Relaxed structures from a DFT study of pyridine adsorbed on bare Ni(100)

They can include metastable forms and reference structures, such as a clean host or a free molecule. Learned potentials proposed many of the starting structures, and made any amorphous part.

A slab (C5H5NNi64, net moment 47.7 μB), relaxed in r2SCAN+rVV10 with the first 32 atoms held:
75
Lattice="9.8011 0 0 0 9.8011 0 0 0 26" pbc="T T F"
Ni 1.225 1.225 5
Ni 3.675 1.225 5
Ni 6.126 1.225 5
Ni 8.576 1.225 5
Ni 1.225 3.675 5
Ni 3.675 3.675 5
Ni 6.126 3.675 5
Ni 8.576 3.675 5
Ni 1.225 6.126 5
Ni 3.675 6.126 5
Ni 6.126 6.126 5
Ni 8.576 6.126 5
Ni 1.225 8.576 5
Ni 3.675 8.576 5
Ni 6.126 8.576 5
Ni 8.576 8.576 5
Ni 0 0 6.733
Ni 2.45 0 6.733
Ni 4.901 0 6.733
Ni 7.351 0 6.733
Ni 0 2.45 6.733
Ni 2.45 2.45 6.733
Ni 4.901 2.45 6.733
Ni 7.351 2.45 6.733
Ni 0 4.901 6.733
Ni 2.45 4.901 6.733
Ni 4.901 4.901 6.733
Ni 7.351 4.901 6.733
Ni 0 7.351 6.733
Ni 2.45 7.351 6.733
Ni 4.901 7.351 6.733
Ni 7.351 7.351 6.733
Ni 1.204 1.22 8.516
Ni 3.676 1.222 8.472
Ni 6.15 1.229 8.512
Ni 8.585 1.232 8.527
Ni 1.211 3.662 8.5
Ni 3.669 3.684 8.482
Ni 6.129 3.666 8.505
Ni 8.571 3.653 8.515
Ni 1.237 6.122 8.483
Ni 3.676 6.126 8.479
Ni 6.112 6.129 8.481
Ni 8.572 6.126 8.468
Ni 1.217 8.583 8.504
Ni 3.677 8.568 8.483
Ni 6.139 8.59 8.504
Ni 8.583 8.595 8.504
Ni 2.472 2.45 10.149
Ni 7.343 4.934 10.138
Ni 9.796 4.923 10.14
Ni 0 7.318 10.139
Ni 7.35 7.335 10.138
Ni 4.894 0.003 10.151
Ni 4.869 2.448 10.152
Ni 2.448 4.901 10.155
Ni 4.893 4.903 10.156
Ni 2.452 7.348 10.155
Ni 4.9 7.355 10.158
Ni 2.484 9.796 10.152
Ni 0.052 2.495 10.316
Ni 7.294 2.495 10.309
Ni 0.039 9.743 10.31
Ni 7.367 9.791 10.263
C 7.566 0.734 12.148
N 7.688 2.111 12.143
C 0.225 0.421 12.243
C 8.962 2.645 12.188
C 8.707 9.663 12.189
C 0.343 1.859 12.257
H 6.602 0.368 12.499
H 8.996 3.697 12.454
H 8.556 8.639 12.509
H 1.257 2.307 12.633
H 1.035 9.628 12.654

A slab (C5H5NNi64, net moment 38.8 μB), relaxed in rev-vdW-DF2 with the first 32 atoms held:
75
Lattice="9.8913 0 0 0 9.8913 0 0 0 26.2392" pbc="T T F"
Ni 1.236 1.236 5.046
Ni 3.709 1.236 5.046
Ni 6.182 1.236 5.046
Ni 8.655 1.236 5.046
Ni 1.236 3.709 5.046
Ni 3.709 3.709 5.046
Ni 6.182 3.709 5.046
Ni 8.655 3.709 5.046
Ni 1.236 6.182 5.046
Ni 3.709 6.182 5.046
Ni 6.182 6.182 5.046
Ni 8.655 6.182 5.046
Ni 1.236 8.655 5.046
Ni 3.709 8.655 5.046
Ni 6.182 8.655 5.046
Ni 8.655 8.655 5.046
Ni 0 0 6.795
Ni 2.473 0 6.795
Ni 4.946 0 6.795
Ni 7.419 0 6.795
Ni 0 2.473 6.795
Ni 2.473 2.473 6.795
Ni 4.946 2.473 6.795
Ni 7.419 2.473 6.795
Ni 0 4.946 6.795
Ni 2.473 4.946 6.795
Ni 4.946 4.946 6.795
Ni 7.419 4.946 6.795
Ni 0 7.419 6.795
Ni 2.473 7.419 6.795
Ni 4.946 7.419 6.795
Ni 7.419 7.419 6.795
Ni 3.709 1.235 8.543
Ni 1.243 6.179 8.549
Ni 8.652 6.181 8.537
Ni 1.211 1.23 8.582
Ni 6.207 1.242 8.576
Ni 8.663 1.244 8.591
Ni 1.222 3.693 8.562
Ni 3.706 3.715 8.552
Ni 6.19 3.7 8.566
Ni 8.651 3.682 8.583
Ni 3.709 6.182 8.56
Ni 6.172 6.186 8.55
Ni 3.712 8.649 8.554
Ni 1.227 8.664 8.564
Ni 6.196 8.669 8.564
Ni 8.662 8.677 8.571
Ni 4.942 0.002 10.235
Ni 2.495 2.471 10.237
Ni 4.916 2.472 10.24
Ni 2.467 4.943 10.249
Ni 7.412 4.981 10.232
Ni 9.887 4.965 10.229
Ni 2.47 7.416 10.249
Ni 7.418 7.408 10.23
Ni 9.89 7.384 10.229
Ni 2.505 9.885 10.236
Ni 4.943 4.945 10.251
Ni 4.949 7.424 10.252
Ni 7.429 9.889 10.347
Ni 0.051 2.505 10.404
Ni 7.358 2.521 10.396
Ni 0.041 9.832 10.406
C 7.672 0.714 12.233
N 7.791 2.1 12.212
C 0.251 0.419 12.347
C 9.065 2.646 12.282
C 8.825 9.743 12.3
C 0.362 1.863 12.353
H 6.705 0.349 12.601
H 9.089 3.706 12.553
H 8.677 8.71 12.623
H 1.281 2.32 12.731
H 1.076 9.718 12.752

A slab (C5H5NNi64, net moment 39.2 μB), relaxed in vdW-DF2 with the first 32 atoms held:
75
Lattice="10.2343 0 0 0 10.2343 0 0 0 27.1492" pbc="T T F"
Ni 1.279 1.279 5.221
Ni 3.837 1.279 5.221
Ni 6.397 1.279 5.221
Ni 8.955 1.279 5.221
Ni 1.279 3.837 5.221
Ni 3.837 3.837 5.221
Ni 6.397 3.837 5.221
Ni 8.955 3.837 5.221
Ni 1.279 6.397 5.221
Ni 3.837 6.397 5.221
Ni 6.397 6.397 5.221
Ni 8.955 6.397 5.221
Ni 1.279 8.955 5.221
Ni 3.837 8.955 5.221
Ni 6.397 8.955 5.221
Ni 8.955 8.955 5.221
Ni 0 0 7.031
Ni 2.558 0 7.031
Ni 5.118 0 7.031
Ni 7.676 0 7.031
Ni 0 2.558 7.031
Ni 2.558 2.558 7.031
Ni 5.118 2.558 7.031
Ni 7.676 2.558 7.031
Ni 0 5.118 7.031
Ni 2.558 5.118 7.031
Ni 5.118 5.118 7.031
Ni 7.676 5.118 7.031
Ni 0 7.676 7.031
Ni 2.558 7.676 7.031
Ni 5.118 7.676 7.031
Ni 7.676 7.676 7.031
Ni 3.839 1.279 8.83
Ni 3.829 3.849 8.843
Ni 1.29 6.387 8.845
Ni 6.385 6.406 8.843
Ni 8.957 6.394 8.83
Ni 3.847 8.944 8.844
Ni 1.248 1.27 8.877
Ni 6.434 1.289 8.893
Ni 8.95 1.28 8.915
Ni 1.252 3.811 8.87
Ni 6.405 3.83 8.86
Ni 8.946 3.801 8.889
Ni 3.838 6.396 8.857
Ni 1.272 8.961 8.859
Ni 6.424 8.983 8.87
Ni 8.963 8.987 8.879
Ni 5.099 0.003 10.575
Ni 2.574 2.553 10.575
Ni 5.065 2.565 10.577
Ni 2.551 5.109 10.599
Ni 5.115 5.12 10.597
Ni 10.232 5.131 10.576
Ni 7.672 5.169 10.579
Ni 0.006 7.635 10.571
Ni 2.56 7.675 10.597
Ni 5.125 7.683 10.599
Ni 7.681 7.656 10.575
Ni 2.597 10.229 10.572
Ni 0.035 2.557 10.755
Ni 7.563 2.68 10.785
Ni 0.069 10.162 10.753
Ni 7.668 10.186 10.773
N 8.02 2.228 12.664
C 9.982 0.122 12.841
C 7.638 0.894 12.781
C 9.38 2.515 12.773
C 0.133 1.508 12.881
C 8.566 10.067 12.877
H 6.591 0.738 13.008
H 9.61 3.546 13.017
H 1.142 1.774 13.169
H 8.232 9.085 13.184
H 0.44 9.61 13.213
